According to r2SCAN + T-matrix and Boltzmann transport, W on Si's site in 4H-SiC [P63mc] (4H polytype, quasi-cubic (k) Si site, neutral, 2 unpaired electrons, averaged over directions) (remark: this method missed its lab check; leaves out scattering by the defect's spin or reorientation) has a defect density threshold for 10% suppression of κ_ph at T = 300 K of 1e+18 cm⁻³ and a defect density threshold for 50% suppression of κ_ph at T = 300 K of 3.2e+19 cm⁻³.
At the HSE06 on r2SCAN geometries level, an O atom (neighbours Zn at 1.97 Å (which has 4 O), Zn at 2.05 Å (4 O), Zn at 2.07 Å (4 O), In at 2.18 Å (3 O); 2.74 Å from the defect) at an O vacancy holding one H (charge 0; as H on metal; the missing O was bonded to 1 In and 2 Zn; nearest metals In at 1.7 Å, Zn at 2.2 Å, Zn at 2.5 Å, Zn at 2.6 Å and Zn at 3.1 Å) in amorphous In-Zn oxide (In:Zn = 1:5) (remark: a learned potential made the glass; this form is never the stable one in HSE06) shows an atomic s spin population ρ_s in the PAW sphere of 0.004 electrons and an on-site p spin magnetisation within the PAW radius of 0.075 electrons.
At the rev-vdW-DF2//r2SCAN+rVV10 level, GaMe3 adsorbed on fluorinated bixbyite Y2O3(111), with 3.1 bridging F per nm² (molecular adsorbate, areal density 0.52 nm⁻²) (remark: not checked against measurements) shows an E_ads (negative for stable adsorption) of -1.48 eV.
At the PBE0-D3(BJ)//ωB97X-D3(BJ) level, gaseous pyrimidine (remark: not checked against measurements) shows an adiabatic ionization energy (rearranged cation) of 9.17 eV.